InAlN2 in P3m1, (11-20) surface, 6.6 Å film; PBE (remark: doubtful: it includes the strain energy of another functional's geometry); surface energy 1.29 J/m2
Ga3AlPAs3 in R3m, #160, (11-20) surface plane, 7.9 Å slab; PET-MAD-S 1.6+D3(BJ) (machine-learned potential); surface energy 0.90 J/m2
SrAuSi3 in I4mm, #107, (100) surface plane, 6.6 Å slab; PBEsol; surface energy 0.89 J/m2
KBiS2 in R-3m, (11-20) surface, 10.2 Å film; LAK (remark: doubtful: it includes the strain energy of another functional's geometry); surface energy 0.50 J/m2
Pt2GeSi in Pmma, (100) surface, 9.8 Å film; PBE (remark: doubtful: it includes the strain energy of another functional's geometry); surface energy 0.51 J/m2
LiBeAs in P4/nmm, #129, (100) surface plane, 7.5 Å slab; PET-OMat-S (machine-learned potential); surface energy 0.59 J/m2
GaAlPSb in R3m, (11-20) surface, 8.3 Å film; r2SCAN (remark: doubtful: it includes the strain energy of another functional's geometry); surface energy 0.63 J/m2
Ga13C2 in R-3m, (11-20) surface, 7.6 Å film; PBE+D3(BJ) (remark: doubtful: it includes the strain energy of another functional's geometry); surface energy 1.11 J/m2
MgZn2Se3 in P3m1, #156, (11-20) surface plane, 6.1 Å slab; r2SCAN; surface energy 0.48 J/m2
gamma titanium aluminide, (101) surface plane, 6.9 Å slab; LDA (remark: doubtful: it includes the strain energy of another functional's geometry); surface energy 1.95 J/m2
orthorhombic MnCoSi, (010) surface plane, 5.4 Å slab; LDA (remark: doubtful: it includes the strain energy of another functional's geometry); surface energy 3.14 J/m2
dicobalt carbide (Co2C) in Pnnm, #58, (001) surface plane, 4.2 Å slab; LDA; surface energy 3.48 J/m2
Al3PN2 in Cmc21, #36, (110) surface plane, 5.0 Å slab; PBE; surface energy 1.16 J/m2
anatase hafnium dioxide in I41/amd, #141, (100) surface plane, 6.0 Å slab; CHGNet 0.3.0 (machine-learned potential); surface energy 0.86 J/m2
TaNbSe8 in P422, (100) surface, 18.0 Å film; LDA (remark: doubtful: it includes the strain energy of another functional's geometry); surface energy 0.22 J/m2
WMo2Si6 in C222, #21, (001) surface plane, 19.8 Å slab; SevenNet-0 (machine-learned potential); surface energy 0.94 J/m2